Calculated properties

As2 Pd8 Te1 in C2/m / DFT-r2SCAN / C44 32.5 GPa / C55 24.9 GPa / C66 52.6 GPa / C15 -13.7 GPa / C25 9.7 GPa / C35 -4.5 GPa
Ca2 La3 Rh2 in C2/m / DFT-r2SCAN / C11 45.0 GPa / C12 26.7 GPa / C13 17.7 GPa / C22 74.6 GPa / C23 29.0 GPa / C33 46.4 GPa
La4 Si3 Sn1 in Cm / DFT-r2SCAN / C46 -2.2 GPa
La2 Ni3 in Immm / DFT-r2SCAN / C11 142 GPa / C12 71.8 GPa / C13 63.0 GPa / C22 111 GPa / C23 59.5 GPa / C33 114 GPa
N6 Sc5 Ti1 in C2/m / DFT-r2SCAN / C46 -6.3 GPa
Au2 In4 Sr3 in C2/m / DFT-r2SCAN / C11 75.3 GPa / C12 40.8 GPa / C13 20.6 GPa / C22 83.8 GPa / C23 38.4 GPa / C33 73.4 GPa
Au3 Co4 O12 Y1 in Im-3 / r2SCAN+U / C11 432 GPa / C12 141 GPa / C44 132 GPa
Rh5 Si3 in Pbam / DFT-r2SCAN / C11 260 GPa / C12 143 GPa / C13 203 GPa / C22 242 GPa / C23 202 GPa / C33 396 GPa
Al1 Ca3 in Pnma / DFT-r2SCAN / C44 17.6 GPa / C55 17.8 GPa / C66 24.3 GPa
B1 Ge1 Ta4 in P4/mcc / DFT-r2SCAN / C11 409 GPa / C12 137 GPa / C13 153 GPa / C33 385 GPa / C44 163 GPa / C66 165 GPa
Cu1 Np1 O4 in P21/c / DFT-r2SCAN / C11 191 GPa / C12 100 GPa / C13 82.5 GPa / C22 157 GPa / C23 90.3 GPa / C33 166 GPa
Au2 Mg1 Y3 in P4/mmm / DFT-r2SCAN / C11 107 GPa / C12 54.7 GPa / C13 52.1 GPa / C33 64.2 GPa / C44 34.6 GPa / C66 35.3 GPa
Al1 Br4 Cl6 H1 N3 P3 in P-1 / r2SCAN+rVV10 / C24 -1.4 GPa / C25 0.3 GPa / C26 -0.4 GPa / C34 -0.3 GPa / C35 -2.4 GPa / C36 1.6 GPa
Na5Nd4Ge4O16F in I-4 / DFT-r2SCAN / C16 -0.7 GPa
O6 Ta1 Ti1 V2 in P1 / r2SCAN+U / C24 -5.0 GPa / C25 8.2 GPa / C26 -2.4 GPa / C34 2.2 GPa / C35 5.1 GPa / C36 0.7 GPa
SrBeAsH in P3m1 / DFT-r2SCAN / C11 148 GPa / C12 31.0 GPa / C13 27.2 GPa / C33 104 GPa / C44 53.3 GPa / C14 -18.2 GPa
Bi2In3O8 in C2/m / DFT-r2SCAN / C46 -8.4 GPa
L12 VCo3 / DFT-r2SCAN / C11 296 GPa / C12 187 GPa / C44 187 GPa
C9H8CuN4O3 in P-1 / r2SCAN+rVV10 / C45 -3.0 GPa / C46 -0.7 GPa / C56 2.8 GPa
Mo1 V6 in C2/m / DFT-r2SCAN / C46 -17.6 GPa
C13H14BrN3O2 in P-1 / r2SCAN+rVV10 / C24 4.7 GPa / C25 -1.0 GPa / C26 0.8 GPa / C34 0.7 GPa / C35 -2.5 GPa / C36 -1.4 GPa
Mo1 O4 Zr1 in C2/m / r2SCAN+U / C11 420 GPa / C12 24.6 GPa / C13 155 GPa / C22 450 GPa / C23 169 GPa / C33 480 GPa
Cd1 S1 in P63mc / r2SCAN+rVV10 / C11 86.1 GPa / C12 55.3 GPa / C13 47.2 GPa / C33 95.1 GPa / C44 13.7 GPa
Ba2AuSe in Cmcm / r2SCAN+rVV10 / C44 14.6 GPa / C55 30.0 GPa / C66 10.6 GPa